With scalar-relativistic r2SCAN, we obtain for an isolated Te⁰–Re⁰ atom pair (lowest state found, V(r)/(Z_1Z_2e²/4πε_0r)) (remark: not checked against measurements) a Coulomb screening factor for atoms 0.4 Å apart of 0.0601, a Coulomb screening factor for atoms 0.45 Å apart of 0.0468, a Coulomb screening factor for atoms 0.5 Å apart of 0.0372, a Coulomb screening factor for atoms 0.6 Å apart of 0.0246, a Coulomb screening factor for atoms 0.7 Å apart of 0.0164 and a Coulomb screening factor for atoms 0.8 Å apart of 0.0111.

With HISS, we obtain for a pair made of an O vacancy and a Ga-on-Zn antisite in indium gallium zinc oxide (InGaZnO₄) (space group P2/m, no. 10) (with an ordered cation distribution, O site with local environment 2 Ga + 2 Zn, mean neighbour distance 1.99 Å, net spin moment 1 μB when the charge is +2 and 0 μB when it is +1, in a metastable geometry when it is +2) (remark: one charge is never the lowest (negative U); the pair isn't bound at some charges; such barriers missed their lab check, and real ones can be far lower) a height of the crossing point above the initial-state minimum in the configuration coordinate diagram, electron capture at q = +2 of 0.06 eV, a Marcus activation energy for electron capture by the defect in charge state +2 of 0.02 eV, a classical hole capture barrier at charge +1 from the configuration coordinate diagram of 0.14 eV and a Marcus barrier for hole capture in charge state +1 of 0.17 eV.

With r2SCAN + spin-orbit coupling, we obtain for NbRuB (space group Pmma) (r2SCAN structure, axes b < c < a) a Fermi velocity averaged over the Fermi surface of 3.29 ×10⁵ m/s.

Calculations on dissociative electron attachment to gas-phase CF₃CHFCF₃ yielding F⁻ and CF₃CHCF₃ (parent molecule: 1,1,1,2,3,3,3-heptafluoropropane) with PBE0-D3(BJ)//ωB97X-D3(BJ) (remark: not checked against measurements) yield a reaction threshold energy from thermochemistry at 0 K of 1.27 eV.

Calculations on polar orthorhombic (Pca21) Hf₀.₅Zr₀.₅O₂ with La on 6.25% of the cation sites and compensating vacancies on 1.56% of the O sites (polar-phase (001) in-plane lattice, ε_∥ = 0%, this phase in its lowest-energy epitaxial orientation, single quasirandom Hf₁₅Zr₁₅La₂O₆₃ supercell) with GGA-PBEsol (remark: not checked against measurements) yield a shortest edge length of the pseudo-cubic unit cell of 5.060 Å, an intermediate pseudocubic lattice constant of 5.102 Å and a pseudocubic long-axis length of 5.271 Å.

With PBE0-D3(BJ)//ωB97X-D3(BJ), we obtain for the gas-phase dipolar dissociation e⁻ + RuS → Ru⁺ + S⁻ + e⁻ (remark: not checked against measurements; includes a large, rough spin-orbit shift; an atom's spin-orbit lowering may be too small) a reaction threshold energy from thermochemistry at 0 K of 9.25 eV.

With HSE06 at r2SCAN's lattice, we obtain for a pair made of H at an interstitial site and a Si-on-C antisite in 4H-carborundum (4H polytype, charge +1, Cs symmetry, local vibrational mode: the 3rd highest of 3, mostly of atoms other than the defect's H, in a phonon gap) (remark: its lab check passed, but had no case like this) a harmonic vibrational frequency of 688 cm^-1.

Calculations on an O vacancy (charge +1; the missing O was bonded to 1 In, 1 Ga and 1 Zn; nearest metals Ga at 1.8 Å, In at 2.3 Å, Zn at 2.6 Å, Ga at 3.4 Å and Zn at 3.5 Å) in amorphous 2:1:1 indium-gallium-zinc oxide with HSE (remark: not checked against measurements; a learned potential made the glass; it may ionize in a larger cell) yield an energy relative to the average of the two neighboring charge states (positive if this form is never stable) of 0.80 eV.

Calculations on the cyclic adsorbate cyclo[C(CH₂)CHCHCHCH] on an Ir(211) slab with detailed balance with unit sticking on optB88-vdW//rev-vdW-DF2 (remark: the same calculation in rev-vdW-DF2 missed its lab check on binding energies) yield a desorption rate constant at 200 °C, log10(k/s⁻¹) of -21.6, a desorption rate constant at 300 °C, log10(k/s⁻¹) of -14.5 and a desorption rate constant at 400 °C, log10(k/s⁻¹) of -9.6.

With LAK on r2SCAN geometries, we obtain for an O atom (neighbours Zn at 1.85 Å (which has 3 O), Zn at 1.90 Å (4 O), Zn at 1.94 Å (4 O); 2.64 Å from the defect) at an O vacancy holding one H (charge +1; as H on metal; the missing O was bonded to 1 In, 1 Ga and 1 Zn; nearest metals Ga at 2.0 Å, Zn at 2.3 Å, In at 2.7 Å, Zn at 3.3 Å and Zn at 3.5 Å) in amorphous In-Ga-Zn oxide (In:Ga:Zn = 1:3:6) (remark: such values missed their lab check; a learned potential made the glass; includes a lasting rearrangement of the glass) an oxygen-17 quadrupolar coupling C_Q of 3.74 MHz and an EFG asymmetry parameter η of 0.84.

With rev-vdW-DF2, we obtain for IrCl₂ on the Al/Ir-terminated (110) surface of IrAl an adsorbate net charge from Bader charge analysis of -1.42 e, an adsorbate-induced work function change, one adsorbate per 1.02 nm² of 0.10 eV and a highest unscaled harmonic adsorbate frequency ω_max of 320 cm^-1.

Calculations on a single Mo adatom at a square-microfacet (A-type) step on the Rh(111) surface with GGA-PBEsol (remark: the same calculation in r2SCAN+rVV10 missed its lab check on metal adatoms; one such structure, met by chance) yield an adsorption energy from the isolated gas-phase atom, surface-incorporated or rearranged configuration of -7.179 eV.

With PBE0-D3(BJ)/SMD//B3LYP-D4, we obtain for Si–Si hydrolysis of Si(OH)₃-SiH₃ (silicon cluster model, aqueous, H₃PO₄-assisted) (extra explicit waters: 3, etchant: 1 M, mechanism: associative) (remark: this method missed its lab check) a Gibbs free energy of association of the separated reactants into the reactant complex at 25 °C of 17.7 kJ/mol, a Gibbs free energy change for forming the intermediate adduct from the separated reactants at 25 °C of 74.3 kJ/mol, a free energy of the second transition state (Si–Si bond breaking, 3 hydrogen transfers) with respect to the isolated reactants at 25 °C of 97.7 kJ/mol and a free energy of the product complex with respect to the isolated reactants at 25 °C of -71.0 kJ/mol.

Calculations on N on O's site next to N on O's site in alpha-Al2O3 (space group R-3c) (charge +1, spin 1/2, about C1 symmetry, nucleus: N with 1 N at 1.42 Å and 3 Al at 1.86 to 2.01 Å, part of the defect, 1.42 Å from the atom with the most spin) with r2SCAN on HSE06 geometries (remark: the sign means little, as η is near 1) yield a ¹⁴N NQCC of -5.13 MHz.

With r²SCAN, we obtain for Pt migration by the vacancy mechanism in TaC (space group Fm-3m) (on C's site, paired with a vacancy of C, rich limits set by the pure elements or spontaneous vacancies, ignoring other compounds) (remark: this method missed its lab check; diffusion in real samples may be far faster) an activation energy for diffusion including vacancy formation in the tantalum-rich limit of 3.30 eV and an activation energy for diffusion including vacancy formation in the carbon-rich limit of 3.93 eV.

With scalar-relativistic r2SCAN, we obtain for an isolated pair of neutral Rh and Ba atoms (lowest electronic state found, spin-unrestricted) a ⟨S^2⟩ at 1.4 Å separation of 0.75, a ⟨S^2⟩ at 1.5 Å separation of 0.75, a ⟨S^2⟩ at 1.6 Å separation of 0.75, a ⟨S^2⟩ at 1.8 Å separation of 0.75, a ⟨S^2⟩ at 2 Å separation of 0.75 and a ⟨S^2⟩ at 2.2 Å separation of 0.75.